## a-InGaZnO4 cooled at a rate of 270 × 10¹² K/s, O atom (neighbours Ga at 2.04 Å (which has 5 O), Zn at 2.10 Å (5 O), In at 2.25 Å (5 O), In at 2.29 Å (5 O); 3.76 Å from the defect) at an O vacancy holding one H (charge -1; as H on metal; the missing O was bonded to 2 In and 2 Zn; nearest metals Zn at 1.9 Å, In at 2.0 Å, In at 2.5 Å, Zn at 2.8 Å and In at 3.5 Å)
HSE06 on r2SCAN geometries results
remark: such values missed their lab check; a learned potential made the glass; metals trap two of the electrons, and in HSE06 such forms are almost never as stable as charge +1; includes a lasting rearrangement of the glass
¹⁷O C_Q: -2.49 MHz
EFG asymmetry parameter η: 0.28